N dangling bond (backed by two Si) with added H near the interface of SiO2 on Si3N4, 3.7 Å into the a-Si3N4 from interface 2 | HSE (remark: one site in one model; shallow levels aren't counted; a lower structure may be missing) | stable charge state across the a-Si3N4 band gap: 0.00 e